Chevrel-phase Mo6NdSe8 | DFT (PBEsol) | density ρ: 7.48 g/cm^3 | DOS(EF): 0.44 per eV per atom